Computed values

dried non-crystalline SiO2 with strained, surface-exposed Si and free OH at an areal density of 1.4 nm⁻², surface O atom (bonded to O and Si; 0.7 Å below the adsorbate-free surface's top heavy atom; one of 2 alike) beside reacted F2 (split into 2 × F (on Si)), surface concentration Γ = 0.69 nm⁻²; r2SCAN+rVV10 (remark: one small patch, and a learned potential made the glass; the surface is metastable, as it has a lower form; other products may be lower); interatomic distance between bonded O atoms 1.48 Å; O-Si bond distance 1.66 Å